Calculated properties

The (001) surface of KBaBi(BO3)2 [C2/m] (against: Si) was studied in band alignment (HSE06, as a correction to r²SCAN+rVV10), where its barrier for electrons from silicon by HSE06 at the most stable face equals 3.98 eV, its barrier for holes from silicon by HSE06 at the most stable face equals -0.84 eV and its limiting barrier from silicon by HSE06 equals -0.84 eV.
Within band alignment (HSE06, as a correction to r²SCAN+rVV10), the rhombohedral BBiCKO6Rb (0001) surface [R-3m] (against: Si) is found to have a barrier for electrons from silicon by HSE06 at the most stable face of 4.56 eV, a barrier for holes from silicon by HSE06 at the most stable face of -1.02 eV and a limiting barrier from silicon by HSE06 of -1.02 eV.
Within band alignment (HSE06, as a correction to r²SCAN+rVV10), the (0001) surface of La6WO12 [R-3] (against: Si) is found to have a barrier for electrons from silicon by HSE06 at the most stable face of 2.50 eV, a barrier for holes from silicon by HSE06 at the most stable face of 0.93 eV and a limiting barrier from silicon by HSE06 of 0.93 eV.
The (010) surface of Cs3Tb2Te2BrCl4 [Pmmn] (against: Si) was studied in band alignment (HSE06, as a correction to r²SCAN+rVV10) (remark: 4f levels left out), where its barrier for electrons from silicon by HSE06 at the most stable face equals 1.96 eV, its barrier for holes from silicon by HSE06 at the most stable face equals -0.41 eV and its limiting barrier from silicon by HSE06 equals -0.41 eV.